When a surface Ni atom (bonded to H, 6 Al and 4 Ni, and to Si of the adsorbate; level with the adsorbate-free surface's top heavy atom; one of 2 alike) beside intact adsorbed SiH3(NiPr2) on bare NiAl (110) substrate (adsorbed at a surface density of 1.08 × 10¹⁴ per cm²) is calculated with r²SCAN ΔSCF on r²SCAN+rVV10 geometries (remark: its lab check passed, but had no case like this; partly dissociated, with a bond stretched by over 18%), the nickel 2p3/2 electron binding energy below the Fermi level after calibration against a single experimental peak is 853.30 eV, the Ni 2p3/2 chemical shift referenced to the substrate's own Ni 2p3/2 line is 0.43 eV, the Ni 2p3/2 initial-state shift vs. the substrate line is 0.48 eV and the Ni 2p3/2 XPS shift due to final-state effects, measured from the substrate's own peak is -0.05 eV.
When a surface Ni atom (bonded to 4 Si, and to Cl of the adsorbate; 0.1 Å above the adsorbate-free surface's top heavy atom) beside intact adsorbed Si2Cl6 on bare Pnma-NiSi(010) (shortest cell edge along b) (adsorbed at a surface density of 0.89 × 10¹⁴ per cm²) is calculated with PBEsol ΔSCF on r²SCAN+rVV10 geometries (remark: its lab check passed, but had no case like this; the thin slab distorts; the surface is metastable, as it has a lower form; its calibration, in a metal, may not carry over; at best metastable, as a reacted form is lower), the nickel 2p3/2 electron binding energy below the Fermi level after calibration against a single experimental peak is 852.84 eV.